First-principles data

HSE06 predicts that N4ScTi3 in Cmmm has a calculated band gap of 0.00 eV.
PBEsol gives F4O2OsRb2 in C2/m (+1.5% shear, axes [010] and [100]) a lowest optical-branch frequency at the BZ center (negative for an imaginary mode) of 62.65 cm⁻¹.
optB86b-vdW+U predicts that BiDyPd in F-43m (remark: not the ground state) has an average DOS within approximately ±0.2 eV of the Fermi level of 2.635 states/eV per atom, a mean Fermi velocity ⟨vF⟩ of 0.492 10⁵ m/s, a degree of spin polarisation around EF of -94.68 % and a highest spin magnetic moment among all atomic sites of 4.783 Bohr magnetons.
vdW-DF3-opt1 predicts that GaH5K2 in P4/mmm has a K0 of 23 GPa.
PBEsol predicts that CN2Ta2Ti4 in C2 has an average DOS within approximately ±0.2 eV of the Fermi level of 0.692 states/eV per atom, a polycrystalline shear modulus in the Voigt-Reuss-Hill approximation of 119.5 GPa, a Hill Young's modulus EH of 306.4 GPa, a VRH Poisson's ratio of 0.282, a longitudinal sound speed in the polycrystalline material of 6.706 km/s and a vt (polycrystal) of 3.697 km/s.
PET-OMat-S (machine-learned potential) predicts that F6MnPb in R-3m (remark: without LO-TO splitting) has a highest Γ-point phonon frequency of 565 cm⁻¹.
PET-OMAD-S (machine-learned potential) predicts that AsIn3PSb in Cm has a ΔHf of -0.14 eV/atom.
r²SCAN+D3(BJ) predicts that S4Se6Sn4Ti in P3m1 (+2.25% biaxial strain parallel to (0001)) has a unit-cell parameter a of 3.797 Å, a c-axis lattice parameter of 29.84 Å, a crystallographic density Dx of 5.012 g cm⁻³, an average nearest-neighbor distance of 2.633 Å, a shortest Sn–neighbor distance in the first coordination shell of 2.612 Å and a maximum first-shell Sn–neighbour separation r_max of 2.704 Å.
rev-vdW-DF2 predicts that GeTi2 in P4/nmm has a volume of 16.1 Å³ per atom.
r2SCAN predicts that LiLuTe2 in P3m1 has a volume of 30.4 Å³ per atom.
r2SCAN gives NiPd2Sc3 in P4/mmm (-3% [110] uniaxial strain) a volume of 16.9 Å³ per atom.
HSE06 predicts that BrI2Sc in P21/m (remark: doubtful) has a reciprocal of the direction-averaged inverse hole effective mass of 0.517 m₀.
r2SCAN gives InN (indium nitride) (+1.8% shear, axes [1-100] and [11-20]) an average nearest-neighbor distance of 2.162 Å, a shortest N–neighbor distance in the first coordination shell of 2.162 Å and a maximum first-shell N–neighbour separation r_max of 2.173 Å.
GW (G0W0 from HSE06) predicts that Mg6SSe5 in C2/m has a calculated band gap of 3.38 eV.
r2SCAN gives Ca2GaLaN in P4/mmm a volume of 23.8 Å³ per atom.
PBEsol predicts that AlInN3Sc in P3m1 has a calculated band gap of 1.64 eV.